DFT results

Within GGA-PBEsol, the (001) intermetallic Mn2Pd3 surface (I4/mmm) (15.5 Å film) (remark: not the ground state) is found to have a magnetic moment per atom of 1.79 Bohr magnetons per atom.